Computed values

r2SCAN linear response gives Ba$_{3}$SrTi$_{2}$Re$_{2}$O$_{12}$ (I$\bar{4}$2d) (transition: Néel) a θ$_{CW}$ (linear response) of -818 K.
PBE linear response predicts that KLaRu$_{2}$O$_{6}$ (R32) (transition: Curie) has a θ$_{CW}$ (linear response) of 257 K, a linear-response magnon bandwidth W of 217 meV and a linear-response spin-wave stiffness constant of 134 meV Å².
r2SCAN linear response predicts that MnFe$_{2}$Se$_{4}$ (I222) (transition: Curie) has a θ$_{CW}$ (linear response) of -1798 K.
PBE linear response gives Ni8H (Fm-3m) (transition: Curie) a θ$_{CW}$ (linear response) of 464 K and a linear-response magnon bandwidth W of 679 meV.
r2SCAN linear response predicts that FeMoCl$_{6}$ (Cc) (transition: Curie) has a θ$_{CW}$ (linear response) of -348 K, a linear-response magnon bandwidth W of 72 meV and a linear-response spin-wave stiffness constant of 271 meV Å².
PBE+U linear response gives BaSrCuHgO$_{4}$ (P4mm) (transition: Néel) a θ$_{CW}$ (linear response) of -344 K, a linear-response magnon bandwidth W of 564 meV and a magnon velocity from linear response of 158.8 km/s.
r2SCAN linear response predicts that ferric antimonate (P$\bar{4}$2$_{1}$m) (transition: Néel) has a θ$_{CW}$ (linear response) of -577 K.
PBE linear response predicts that Mn$_{3}$Fe$_{3}$Si$_{2}$P (P$\bar{6}$2m) (transition: Curie) has a θ$_{CW}$ (linear response) of 1234 K and a linear-response magnon bandwidth W of 734 meV.
PBE linear response gives Co2TaGa (Fm-3m) (transition: Curie) a θ$_{CW}$ (linear response) of 599 K and a linear-response magnon bandwidth W of 834 meV.
r2SCAN linear response gives ZnFe$_{3}$O$_{6}$ (R3) (transition: Curie) a θ$_{CW}$ (linear response) of -983 K and a linear-response magnon bandwidth W of 160 meV.
r2SCAN linear response gives Li2Cu2O3 (P4/mmm) a θ$_{CW}$ (linear response) of -199 K.
r2SCAN linear response gives KFeSe2 (C2/c) (transition: Néel) a θ$_{CW}$ (linear response) of -1970 K, a linear-response magnon bandwidth W of 209 meV and a magnon velocity from linear response of 90.0 km/s.
PBE linear response gives TiMn (Pm$\bar{3}$m) (transition: Curie) a θ$_{CW}$ (linear response) of 533 K and a linear-response magnon bandwidth W of 597 meV.
r2SCAN linear response gives Mn5Fe2S8 (Amm2) (transition: Curie) a θ$_{CW}$ (linear response) of -1463 K.
r2SCAN linear response predicts that Cr$_{5}$VS$_{8}$ (F$\bar{4}$3m) (transition: Curie) has a θ$_{CW}$ (linear response) of 735 K, a linear-response magnon bandwidth W of 229 meV and a linear-response spin-wave stiffness constant of 330 meV Å².
r2SCAN linear response gives Be4MnN4F (I-4) (transition: Curie) a θ$_{CW}$ (linear response) of 79 K, a linear-response magnon bandwidth W of 46 meV and a linear-response spin-wave stiffness constant of 72 meV Å².
LDA linear response predicts that CuCrF$_{6}$ (R$\bar{3}$) (transition: Curie) has a θ$_{CW}$ (linear response) of -440 K, a linear-response magnon bandwidth W of 309 meV and a linear-response spin-wave stiffness constant of 1519 meV Å².
r2SCAN linear response predicts that Ca$_{2}$VTcO$_{6}$ (P2$_{1}$/c) has a θ$_{CW}$ (linear response) of -667 K.
r2SCAN linear response gives HgReCl$_{6}$ (P312) (transition: Néel) a θ$_{CW}$ (linear response) of -231 K.
r2SCAN linear response predicts that LiMnAs (P42/mmc) has a θ$_{CW}$ (linear response) of -1316 K.
PBE linear response gives BaLaMn$_{2}$O$_{6}$ (Fm$\bar{3}$m) (transition: Curie) a θ$_{CW}$ (linear response) of -45 K.
r2SCAN linear response predicts that TiMnIr2 (Fm-3m) (transition: Curie) has a θ$_{CW}$ (linear response) of 419 K, a linear-response magnon bandwidth W of 57 meV and a linear-response spin-wave stiffness constant of 142 meV Å².
r2SCAN linear response predicts that K2MnPdCl6 (P4/m) (transition: Néel) has a θ$_{CW}$ (linear response) of -248 K, a linear-response magnon bandwidth W of 309 meV and a magnon velocity from linear response of 24.4 km/s.
r2SCAN linear response gives SrMnP$_{2}$ (Amm2) (transition: Néel) a θ$_{CW}$ (linear response) of -3024 K.